Computed values

With LAK on r²SCAN geometries, we obtain for an O atom (bonded to 1 In and 2 Ga at 1.81 to 2.20 Å) (the higher in coupling of 2 such) in amorphous In-Ga-O with In:Ga = 1:2 (non-defective cell, melt-quench realization 6) (remark: such values missed their lab check; a learned potential made the glass) a quadrupole coupling C_Q of ¹⁷O of 6.08 MHz.
Calculations on an O atom (bonded to 2 Ga and 1 Zn; 3.20 Å from the defect) at an O vacancy (charge 0; the missing O was bonded to 1 Ga and 2 Zn; nearest metals Ga at 1.5 Å, Zn at 1.6 Å, Zn at 1.8 Å, Zn at 2.9 Å and Zn at 3.8 Å) in amorphous Ga-Zn oxide (Ga:Zn = 1:1) with HSE06 on r²SCAN geometries (remark: such values missed their lab check; a learned potential made the glass) yield a quadrupole coupling C_Q of ¹⁷O of 5.26 MHz.
Calculations on an O atom (bonded to 3 Ga at 1.82 to 2.02 Å) in amorphous oxide with a metal composition of In:Ga:Zn = 2:3:1 (non-defective cell, melt-quench realization 4) with LAK on r²SCAN geometries (remark: such values missed their lab check; a learned potential made the glass) yield a quadrupole coupling C_Q of ¹⁷O of 3.61 MHz.
Calculations on an O atom (bonded to 2 Ga and 1 Zn at 1.85 to 1.86 Å) in amorphous oxide with a metal composition of In:Ga:Zn = 4:1:1 (non-defective cell, melt-quench realization 7) with r²SCAN with semicore states (remark: such values missed their lab check; a learned potential made the glass) yield a quadrupole coupling C_Q of ¹⁷O of 4.91 MHz.
Calculations on an O atom (bonded to 4 Zn at 2.01 to 2.06 Å) in amorphous Ga-Zn-O with Ga:Zn = 1:5 (non-defective cell, melt-quench realization 4) with r²SCAN with semicore states (remark: such values missed their lab check; a learned potential made the glass) yield a quadrupole coupling C_Q of ¹⁷O of -1.92 MHz.
With LAK on r²SCAN geometries, we obtain for an O atom (bonded to 3 Ga at 1.83 to 2.07 Å) in amorphous-phase Ga2O3 (non-defective cell, melt-quench realization 7) (remark: such values missed their lab check; a learned potential made the glass) a quadrupole coupling C_Q of ¹⁷O of 5.06 MHz.
Calculations on an O atom (neighbours Ga at 1.93 Å (which has 4 O), Zn at 1.97 Å (4 O), Ga at 2.00 Å (4 O), In at 2.21 Å (5 O); 2.47 Å from the defect) at an O vacancy (charge +2; the missing O was bonded to 2 In, 1 Ga and 1 Zn; nearest metals Ga at 2.0 Å, In at 2.1 Å, Zn at 2.2 Å, In at 2.2 Å and In at 3.4 Å) in amorphous oxide with a metal composition of In:Ga:Zn = 3:2:1 with r2SCAN (remark: such values missed their lab check; a learned potential made the glass) yield a quadrupole coupling C_Q of ¹⁷O of 1.82 MHz and a field-gradient asymmetry η of 0.73.
Calculations on an O atom (bonded to 3 Ga; 3.43 Å from the defect) at an O vacancy (charge +2; the missing O was bonded to 3 Ga; nearest metals Ga at 2.5 Å, Ga at 3.3 Å, Zn at 3.3 Å, Zn at 3.4 Å and Ga at 3.5 Å) in amorphous Ga-Zn-O with Ga:Zn = 2:1 with r2SCAN (remark: such values missed their lab check; a learned potential made the glass; includes a lasting rearrangement of the glass) yield a quadrupole coupling C_Q of ¹⁷O of 6.90 MHz and a field-gradient asymmetry η of 0.24.
Calculations on an O atom (bonded to 3 Ga; to 1 In and 2 Ga without the defect; 1.63 Å from the defect) at an O vacancy (charge +2; the missing O was bonded to 3 Ga; nearest metals Ga at 1.7 Å, Ga at 2.3 Å, Ga at 2.3 Å, Ga at 3.4 Å and Ga at 3.6 Å) in amorphous oxide with a metal composition of In:Ga:Zn = 1:4:1 with HSE06 on r²SCAN geometries (remark: such values missed their lab check; a learned potential made the glass) yield a quadrupole coupling C_Q of ¹⁷O of 6.18 MHz.
With r2SCAN, we obtain for an O atom (bonded to 3 In and 1 Zn; 3.27 Å from the defect) at an O vacancy holding one H (charge +1; as H on metal; the missing O was bonded to 1 In and 2 Zn; nearest metals Zn at 1.8 Å, Zn at 1.9 Å, In at 2.4 Å, In at 3.4 Å and Zn at 3.5 Å) in amorphous In-Zn-O with In:Zn = 1:1 (remark: such values missed their lab check; a learned potential made the glass) a quadrupole coupling C_Q of ¹⁷O of 2.59 MHz and a field-gradient asymmetry η of 0.80.
With r2SCAN, we obtain for an O atom (bonded to 1 In and 2 Ga; 2.74 Å from the defect) at interstitial H (charge +1; as a hydroxyl; nearest metals Ga at 2.4 Å, Ga at 2.5 Å, Ga at 2.6 Å, Ga at 2.8 Å and Ga at 3.1 Å) in amorphous In-Ga oxide (In:Ga = 1:5) (remark: such values missed their lab check; a learned potential made the glass; includes a lasting rearrangement of the glass) a quadrupole coupling C_Q of ¹⁷O of 6.28 MHz and a field-gradient asymmetry η of 0.35.
Calculations on an O atom (bonded to 1 In and 2 Ga at 1.85 to 2.24 Å) in amorphous In-Ga-Zn oxide (In:Ga:Zn = 1:1:2) (defect-free, quenched sample 7) with r²SCAN with semicore states (remark: such values missed their lab check; a learned potential made the glass) yield a quadrupole coupling C_Q of ¹⁷O of 4.36 MHz.
Calculations on an O atom (bonded to 3 In and 1 Zn; 3.47 Å from the defect) at an O vacancy (charge +2; the missing O was bonded to 3 In and 1 Zn; nearest metals In at 2.2 Å, In at 2.4 Å, In at 2.4 Å, Zn at 2.9 Å and Ga at 3.5 Å) in amorphous oxide with a metal composition of In:Ga:Zn = 2:1:1 with HSE06 on r²SCAN geometries (remark: such values missed their lab check; a learned potential made the glass; includes a lasting rearrangement of the glass; the sign means little, as η is near 1) yield a quadrupole coupling C_Q of ¹⁷O of -2.22 MHz.
Calculations on an O atom (bonded to 2 Ga and 1 Zn; 3.16 Å from the defect) at an O vacancy (charge +2; the missing O was bonded to 2 Ga and 1 Zn; nearest metals Ga at 1.9 Å, Zn at 2.6 Å, Ga at 2.6 Å, Ga at 3.3 Å and Zn at 3.4 Å) in amorphous oxide with a metal composition of In:Ga:Zn = 1:3:2 with r2SCAN (remark: such values missed their lab check; a learned potential made the glass) yield a quadrupole coupling C_Q of ¹⁷O of -4.46 MHz and a field-gradient asymmetry η of 0.49.
With LAK on r²SCAN geometries, we obtain for an O atom (bonded to 4 In at 2.21 to 2.25 Å) in amorphous-phase In2O3 (non-defective cell, melt-quench realization 7) (remark: such values missed their lab check; a learned potential made the glass) a quadrupole coupling C_Q of ¹⁷O of 2.19 MHz.
With LAK on r²SCAN geometries, we obtain for an O atom (bonded to 3 In and 1 Zn at 1.96 to 2.45 Å) in amorphous oxide with a metal composition of In:Ga:Zn = 2:1:2 (non-defective cell, melt-quench realization 7) (remark: such values missed their lab check; a learned potential made the glass; the sign means little, as η is near 1) a quadrupole coupling C_Q of ¹⁷O of -1.77 MHz.